Q: What does LAK on r²SCAN geometries give for an O atom (neighbours Ga at 1.86 Å (which has 4 O), Ga at 1.91 Å (3 O), Zn at 1.99 Å (4 O); 2.02 Å from the defect) at an O vacancy (charge 0; the missing O was bonded to 1 Ga and 3 Zn; nearest metals Ga at 1.4 Å, Zn at 2.0 Å, Zn at 2.4 Å, Zn at 2.5 Å and Ga at 3.4 Å) in amorphous Ga-Zn oxide (Ga:Zn = 1:2) (remark: such values missed their lab check; a learned potential made the glass; includes a lasting rearrangement of the glass)?
A: The ¹⁷O NMR quadrupolar coupling parameter C_Q is 2.92 MHz and the EFG tensor asymmetry is 0.41.

Q: What does HSE06 on r²SCAN geometries give for an O atom (bonded to 2 Ga and 1 Zn at 1.82 to 2.03 Å) in amorphous Ga-Zn oxide (Ga:Zn = 2:1) (defect-free, quenched sample 7) (remark: such values missed their lab check; a learned potential made the glass)?
A: The ¹⁷O NMR quadrupolar coupling parameter C_Q is 5.60 MHz.

Q: What does r²SCAN give for an O atom (bonded to 1 In and 3 Ga at 1.84 to 2.25 Å) in amorphous ternary oxide containing indium and gallium in a mole ratio of 1 to 5 (defect-free, quenched sample 4) (remark: such values missed their lab check; a learned potential made the glass)?
A: The ¹⁷O NMR quadrupolar coupling parameter C_Q is 2.16 MHz and the EFG tensor asymmetry is 0.38.

Q: What does HSE06 on r²SCAN geometries give for an O atom (bonded to 4 Zn; 2.94 Å from the defect) at an O vacancy holding two H (charge +2; as one H on metal and a hydroxyl; the missing O was bonded to 2 In and 2 Zn; nearest metals Zn at 1.9 Å, Zn at 1.9 Å, In at 2.6 Å, In at 2.9 Å and Zn at 3.3 Å) in amorphous In-Zn oxide (In:Zn = 1:5) (remark: such values missed their lab check; a learned potential made the glass)?
A: The ¹⁷O NMR quadrupolar coupling parameter C_Q is -2.35 MHz.

Q: What does HSE06 on r²SCAN geometries give for an O atom (neighbours Ga at 1.97 Å (which has 4 O), Zn at 2.00 Å (5 O), Ga at 2.04 Å (5 O), In at 2.16 Å (6 O); H at 2.25 Å; 2.25 Å from the defect) at interstitial H (charge -1; as H on metal; nearest metals Ga at 1.6 Å, Ga at 1.8 Å, Zn at 2.8 Å, Ga at 3.1 Å and In at 3.2 Å) in amorphous In-Ga-Zn-O (In:Ga:Zn = 1:4:1) (remark: such values missed their lab check; a learned potential made the glass; usually not the lowest form at this charge)?
A: The ¹⁷O NMR quadrupolar coupling parameter C_Q is 3.23 MHz and the EFG tensor asymmetry is 0.37.

Q: What does r²SCAN give for an O atom (bonded to 2 In and 1 Ga; 3.82 Å from the defect) at an O vacancy holding two H (charge +2; as one H on metal and a hydroxyl; the missing O was bonded to 2 In and 2 Ga; nearest metals Ga at 1.8 Å, Ga at 1.9 Å, In at 2.7 Å, In at 3.2 Å and Ga at 3.5 Å) in amorphous ternary oxide containing indium and gallium in a mole ratio of 2 to 1 (remark: such values missed their lab check; a learned potential made the glass; includes a lasting rearrangement of the glass)?
A: The ¹⁷O NMR quadrupolar coupling parameter C_Q is 3.56 MHz and the EFG tensor asymmetry is 0.53.

Task: estimate the r²SCAN result for an O atom (bonded to 3 Ga at 1.85 to 1.96 Å) in amorphous ternary oxide containing gallium and zinc in a mole ratio of 5 to 1 (defect-free, quenched sample 6) (remark: such values missed their lab check; a learned potential made the glass).
Answer: ¹⁷O NMR quadrupolar coupling parameter C_Q 3.53 MHz and EFG tensor asymmetry 0.15

Q: What does LAK on r²SCAN geometries give for an O atom (bonded to 3 In and 1 Ga; 2.33 Å from the defect) at an O vacancy (charge +2; the missing O was bonded to 4 In; nearest metals In at 2.2 Å, In at 2.4 Å, In at 2.6 Å, Ga at 2.7 Å and In at 2.8 Å) in amorphous In-Ga-Zn-O (In:Ga:Zn = 2:3:1) (remark: such values missed their lab check; a learned potential made the glass)?
A: The ¹⁷O NMR quadrupolar coupling parameter C_Q is 4.29 MHz.

Task: estimate the HSE06 on r²SCAN geometries result for an O atom (bonded to 2 In and 2 Ga; 2.54 Å from the defect) at an O vacancy (charge 0; the missing O was bonded to 2 In and 1 Ga; nearest metals In at 1.5 Å, In at 1.8 Å, Ga at 2.2 Å, In at 3.6 Å and Ga at 3.7 Å) in amorphous In-Ga-Zn-O (In:Ga:Zn = 3:2:1) (remark: such values missed their lab check; a learned potential made the glass; the structure isn't a minimum in HSE06).
Answer: ¹⁷O NMR quadrupolar coupling parameter C_Q 2.81 MHz

Q: What does HSE06 on r²SCAN geometries give for an O atom (bonded to 4 In at 2.19 to 2.29 Å) in amorphous ternary oxide containing indium and zinc in a mole ratio of 2 to 1 (defect-free, quenched sample 7) (remark: such values missed their lab check; a learned potential made the glass)?
A: The ¹⁷O NMR quadrupolar coupling parameter C_Q is -2.12 MHz.

Q: What does LAK on r²SCAN geometries give for an O atom (bonded to 3 Ga; 3.18 Å from the defect) at an O vacancy with one H 2.7 Å away (charge -1; as H on metal; the missing O was bonded to 1 In and 2 Ga; the metals nearest to the vacant site are Ga at 0.8 Å, In at 2.3 Å, Ga at 2.8 Å, Ga at 3.2 Å and Ga at 3.5 Å) in amorphous In-Ga oxide (In:Ga = 1:2) (remark: such values missed their lab check; a learned potential made the glass; metals trap two of the electrons, and in HSE06 such forms are almost never as stable as charge +1)?
A: The ¹⁷O NMR quadrupolar coupling parameter C_Q is 5.27 MHz.

Task: estimate the HSE06 on r²SCAN geometries result for an O atom (bonded to 4 In at 2.08 to 2.25 Å) in amorphous ternary oxide containing indium and gallium in a mole ratio of 3 to 1 (defect-free, quenched sample 6) (remark: such values missed their lab check; a learned potential made the glass).
Answer: ¹⁷O NMR quadrupolar coupling parameter C_Q -2.16 MHz